{"formula": "AlH2(CH2CHCH2) adsorbed on the Al/Ni-terminated NiAl(110) surface", "xc": "detailed balance with unit sticking on r2SCAN+rVV10//rev-vdW-DF2", "remark": "the same calculation in rev-vdW-DF2 missed its lab check on binding energies", "log10 of the rate constant for desorption in s⁻¹ at 200 °C": -7.6, "log10 of the rate constant for desorption in s⁻¹ at 300 °C": -3.2, "log10 of the rate constant for desorption in s⁻¹ at 400 °C": -0.2}